Computed values

According to DFT-r2SCAN, La2Fe14B in P42/mnm, no. 136 has a heat of formation of -0.01 eV/atom.